{"compound": "CHCHCHC(CH)CHC on the (111) surface of rhodium precovered with 3.0 iodine atoms per nm²", "system": "1.01 nm² cell", "method": "rev-vdW-DF2", "shortest C–Rh bond length between adsorbate and surface [Å]": 1.94, "longest carbon-carbon bond length in the adsorbate [Å]": 1.49}